Simulation summary

formula, case, functional, remark, initial-state Zn 1s core-level binding energy shift relative to the Zn average in the defect-free film [eV], change in the atom's initial-state Zn 1s binding energy on introducing the defect [eV]
InGaZnO4 quenched into the amorphous state at 3 K ps⁻¹, "Zn atom (bonded to 4 O; 3.66 Å from the defect) at interstitial H (charge -1; as a hydroxyl; nearest metals Ga at 2.6 Å, Ga at 2.6 Å, Zn at 3.1 Å, Zn at 3.1 Å and Zn at 3.2 Å)", r2SCAN, "not checked against measurements; a learned potential made the glass; metals trap two of the electrons, and in HSE06 such forms are almost never as stable as charge +1; includes a lasting rearrangement of the glass; without the cell's charged background, about 0.2 eV higher per unit of positive charge; with the core hole its sign may differ", 0.80, 0.07
amorphous InGaZnO_x (In/Ga/Zn molar ratio 2/1/1), "Zn atom (bonded to 4 O; 2.85 Å from the defect) at interstitial H (charge -1; as H on metal; nearest metals Zn at 1.6 Å, In at 2.0 Å, In at 2.4 Å, Zn at 2.8 Å and Ga at 3.7 Å)", r2SCAN, "not checked against measurements; a learned potential made the glass; usually not the lowest form at this charge; includes a lasting rearrangement of the glass; without the cell's charged background, about 0.2 eV higher per unit of positive charge; with the core hole its sign may differ", -0.15, -0.32
amorphous InGaZnO_x (In/Ga/Zn molar ratio 1/1/4), "Zn atom (bonded to 4 O; 2.73 Å from the defect) at interstitial H (charge +1; as a hydroxyl; nearest metals Zn at 2.5 Å, Zn at 2.5 Å, In at 2.6 Å, Zn at 2.7 Å and In at 2.7 Å)", r2SCAN, "not checked against measurements; a learned potential made the glass; includes a lasting rearrangement of the glass; without the cell's charged background, about 0.2 eV higher per unit of positive charge; with the core hole its sign may differ", -0.49, -0.03
amorphous In-Zn oxide (In:Zn = 1:5), "Zn atom (bonded to 5 O; 3.96 Å from the defect) at interstitial H (charge -1; as H on metal; nearest metals Zn at 1.7 Å, Zn at 1.7 Å, In at 2.7 Å, In at 3.0 Å and Zn at 3.0 Å)", r2SCAN, "not checked against measurements; a learned potential made the glass; usually not the lowest form at this charge; without the cell's charged background, about 0.2 eV higher per unit of positive charge; with the core hole its sign may differ", -0.05, -0.04
amorphous InGaZnO_x (In/Ga/Zn molar ratio 5/1/6), "Zn atom (bonded to 4 O; to 5 O without the defect; 3.64 Å from the defect) at an O vacancy holding two H (charge 0; as two H on metals; the missing O was bonded to 2 In and 1 Ga; nearest metals Ga at 1.8 Å, In at 2.1 Å, Zn at 3.0 Å, In at 3.2 Å and Zn at 3.4 Å)", r2SCAN, not checked against measurements; a learned potential made the glass; includes a lasting rearrangement of the glass; with the core hole its sign may differ, -0.13, -0.25
amorphous InGaZnO_x (In/Ga/Zn molar ratio 1/3/6), "Zn atom (bonded to 4 O; 2.94 Å from the defect) at an O vacancy (charge +2; the missing O was bonded to 1 In and 2 Zn; nearest metals In at 2.3 Å, Zn at 2.6 Å, Zn at 2.9 Å, Zn at 2.9 Å and Zn at 3.1 Å)", r2SCAN, "not checked against measurements; a learned potential made the glass; without the cell's charged background, about 0.2 eV higher per unit of positive charge; with the core hole its sign may differ", 0.01, 0.01
amorphous InGaZnO_x (In/Ga/Zn molar ratio 3/1/2), "Zn atom (bonded to 4 O; 2.37 Å from the defect) at an O vacancy holding two H (charge +2; as one H on metal and a hydroxyl; the missing O was bonded to 1 In, 1 Ga and 2 Zn; nearest metals Zn at 1.7 Å, Ga at 2.0 Å, Zn at 2.1 Å, In at 3.0 Å and Ga at 3.4 Å)", r2SCAN, "not checked against measurements; a learned potential made the glass; includes a lasting rearrangement of the glass; without the cell's charged background, about 0.2 eV higher per unit of positive charge; with the core hole its sign may differ", -0.15, -0.41
amorphous In-Ga-Zn oxide (In:Ga:Zn = 1:1:2), "Zn atom (bonded to 5 O; to 4 O without the defect; 2.49 Å from the defect) at interstitial H (charge +1; as a hydroxyl; nearest metals Ga at 2.4 Å, Zn at 2.5 Å, Zn at 2.6 Å, Zn at 2.8 Å and Ga at 2.9 Å)", r2SCAN, "not checked against measurements; a learned potential made the glass; without the cell's charged background, about 0.2 eV higher per unit of positive charge; with the core hole its sign may differ", 0.24, 0.34